{"compound": "distorted cubic TaN(100) without adsorbates", "system": "surface Ta atom (bonded to 5 N, and to Cl of the adsorbate; 0.7 Å below the adsorbate-free surface's top heavy atom; one of 2 alike) beside intact adsorbed MoCl5, coverage 0.65 per nm²", "method": "PBEsol ΔSCF on r2SCAN+rVV10 geometries", "remark": "its lab check passed, but had no case like this; the thin slab distorts; the surface is metastable, as it has a lower form; may be in another magnetic state; the slab is probably too thin, so it may be 0.4 eV off", "ΔBE(Ta 4f7/2) vs. the substrate peak [eV]": -0.02}
{"compound": "gaseous Mo(CO)(PH3)", "system": "name: carbonyl(phosphine)molybdenum", "method": "G0W0@ωB97X-D3(BJ)//ωB97X-D3(BJ)", "remark": "not checked against measurements; a ground state's spin is unsure", "negative of the energy of occupied level 7 relative to vacuum, counted from the highest, degenerate levels grouped [eV]": 11.5, "negative of the energy of occupied level 8 relative to vacuum, counted from the highest, degenerate levels grouped [eV]": 13.0, "negative of the energy of occupied level 9 relative to vacuum, counted from the highest, degenerate levels grouped [eV]": 13.1, "negative of the energy of occupied level 10 relative to vacuum, counted from the highest, degenerate levels grouped [eV]": 13.3, "negative of the energy of occupied level 11 relative to vacuum, counted from the highest, degenerate levels grouped [eV]": 13.7, "negative of the energy of occupied level 12 relative to vacuum, counted from the highest, degenerate levels grouped [eV]": 13.9}
{"compound": "adsorbate-free Co (0001) facet", "system": "C atom (in C2H6In; bonded to 3 H and In; one of 2 alike) of the adsorbed product of the step InMe3 → InMe2* + Me*, coverage 1.19 per nm²", "method": "r2SCAN on r2SCAN+rVV10 geometries", "remark": "the product may have lower forms", "ground-state q_Bader(C) [e]": -0.37, "final-state partial charge on C from Bader analysis, including the charge of the core hole [e]": -1.22, "Bader electron gain ΔN of the adsorbate in response to core ionization (overestimates the transferred charge)": 0.64, "spread of the C 1s initial-state shifts across like atoms (highest minus lowest) [eV]": 0.07}
{"compound": "monoclinic HfO2", "space_group": "P21/c", "system": "vacancy of Hf next to interstitial H, net spin 0 μB at charge +1 and 1 μB at charge 0, in a metastable form at charge 0", "method": "r²SCAN", "remark": "the carrier changes its orbital on the way; one vibration describes it poorly; from an extrapolated curve; such barriers missed their lab check, and real ones can be far lower", "classical electron-capture energy barrier from the crossing of the configuration-coordinate curves, initial charge +1 [eV]": 0.00}
{"compound": "H interstitial in amorphous In-Hf-O (In:Hf = 5:1)", "system": "155-atom sample no. 3", "method": "DD-PBE0", "remark": "a learned potential made the glass; the activation energy is too high, to judge by measurements on In-Ga-Zn oxides", "long-range migration barrier from the lowest-energy site, charge state +1 [eV]": 1.26}
{"compound": "reaction Ir(EtCp)(chd)* → Ir(chd)* + (EtCp)* on Ir(211) precovered with 7.7 NH per nm²", "system": "1.82 nm² cell, chd: 1,3-cyclohexadiene", "method": "rev-vdW-DF2", "remark": "this method missed its lab check on clean surfaces' barriers; it binds differently on the clean surface", "coverage-induced shift of the transition-state energy from its clean-surface value, both relative to the gas phase [eV]": 3.33}
{"compound": "hydroxylated rutile SnO2(110), with 4.7 terminal OH and 4.7 bridging OH per nm²", "system": "O atom (in CH4GaO; bonded to H and Ga; accepting an H bond from O, donating an H bond to O) of the adsorbed product of the step O-GaMe2* + H2O → O-GaMe(OH)* + CH4 (earlier: GaMe3 binds at O-H and loses Me as CH4), coverage 0.78 per nm²", "method": "r2SCAN on r2SCAN+rVV10 geometries", "remark": "the product may have lower forms", "ground-state q_Bader(O) [e]": -1.32, "final-state partial charge on O from Bader analysis, including the charge of the core hole [e]": -0.80, "Bader electron gain ΔN of the adsorbate in response to core ionization (overestimates the transferred charge)": 0.26}
{"compound": "acetylacetone (enol) adsorbed on fluorinated monoclinic ZrO2(001), with 7.5 bridging F per nm²", "system": "coverage 0.93 per nm², intact", "method": "ωB97M-V//r2SCAN+rVV10", "remark": "not checked against measurements", "adsorption energy (negative if bound) [eV]": -1.57}
{"compound": "single Au atom adsorbed at the B step edge (triangular microfacet) of Pt(111)", "method": "RPBE", "remark": "the same calculation in r2SCAN+rVV10 missed its lab check on metal adatoms; the program warned about an electronic state", "E_ads at the step foot (vs. free atom, negative = bound) [eV]": -2.583}
{"compound": "hexagonal lanthanum sesquioxide", "space_group": "No. 164", "system": "substitutional Cr impurity at the La site, charge -2, spin 5/2, about C1 symmetry, nucleus: Cr with 2 O at 2.03 Å, part of the defect and with the most spin", "method": "PBEsol on HSE06 geometries", "remark": "transition-metal guests' couplings missed their lab check; this charge is never the stable one; the ground state is unsure; the orbital term is left out, and may be large", "Fermi contact hyperfine coupling of ⁵³Cr [MHz]": -20.0, "axial part (A∥ − A_iso)/2 of the ⁵³Cr hyperfine tensor [MHz]": -0.76}
{"compound": "4H-SiC", "space_group": "P63mc", "system": "As on Si's site next to Cl on C's site, 4H polytype, charge 0, on the Si site with 4 C at 1.89 to 1.90 Å and the C site with 4 Si at 1.88 to 1.90 Å, atom: Cl with 3 Si at 2.18 to 2.60 Å and 1 As at 2.76 Å, part of the defect", "method": "HSE06 ΔSCF on r2SCAN geometries", "remark": "such values missed their lab check, which had only other elements", "Cl 2p BE shift referenced to the chlorine-on-carbon defect with charge +3 [eV]": -2.21}
{"compound": "the aqueous cleavage of the Sn-O bond of Sn(OH)3-OSn(OH)2CH3 (a cluster model of a tin-oxo resist) by acid hydrolysis with H3O⁺", "system": "3 further explicit waters, etchant at 1 mol/L, hydrolysis", "method": "PBE0-D3(BJ)/SMD//B3LYP-D4", "remark": "this method missed its lab check; the change with temperature is unreliable; the metal has fewer neighbors than in many solids, so may react far more easily than its film; the metal may hold too few waters; ωB97M-V's barriers on metals are below measured ones; forms with a further bridge, which can be much lower, were left out", "log10 of the per-bond transition state theory rate in s⁻¹ at 80 °C in 1 M etchant": 9.4, "log10 of the per-bond transition state theory rate in s⁻¹ at 160 °C in 1 M etchant": 9.8}
{"compound": "amorphous indium zinc oxide with an atomic In:Zn ratio of 1:2", "system": "Zn atom (neighbours O at 1.93, 1.97, 1.98 and 2.13 Å; nearest metal Zn at 2.78 Å; 2.7 Å from the defect) at interstitial H (charge +1; as a hydroxyl; nearest metals Zn at 2.5 Å, Zn at 2.5 Å, Zn at 2.7 Å, Zn at 2.7 Å and In at 2.8 Å)", "method": "r2SCAN ΔSCF", "remark": "not checked against measurements; a learned potential made the glass; without the cell's charged background, about 0.2 eV higher per unit of positive charge", "core-electron binding energy shift ΔCEBE of Zn 2p from the Zn mean in the defect-free film [eV]": 0.37}
{"compound": "CO on the (101) surface of α-cristobalite SiO2 carrying 4.9 OCH3 groups per nm²", "system": "coverage 0.61 per nm², intact", "method": "r2SCAN+rVV10", "remark": "at best metastable, as a reacted form is lower in r2SCAN+rVV10", "E_def(surface) [eV]": 0.05, "energy cost of distorting the adsorbate from its free geometry to its adsorbed geometry [eV]": 0.00, "adsorbate-surface interaction energy E_int at the adsorbed geometry [eV]": -0.19, "change in nonlocal dispersion energy on adsorption [eV]": -0.13, "ΔZPE of adsorption [eV]": 0.02, "highest normal-mode wavenumber of the adsorbate in the harmonic approximation [1/cm]": 2183}
{"compound": "amorphous indium zinc oxide with an atomic In:Zn ratio of 2:1", "system": "In atom (bonded to 5 O at 2.11 to 2.19 Å), defect-free, quenched sample 8", "method": "HSE06 on r2SCAN geometries", "remark": "such values missed their lab check, which had only other elements; a learned potential made the glass; the sign means little, as η is near 1", "indium-115 quadrupolar coupling C_Q [MHz]": -79}
{"compound": "rutile magnesium difluoride", "system": "substitutional Be impurity at the Mg site", "method": "r2SCAN with HSE06 band edges + a polaron self-interaction correction", "remark": "such peaks were too low in GaN", "emission maximum assuming radiative electron capture by a center of charge +1 [eV]": 5.36}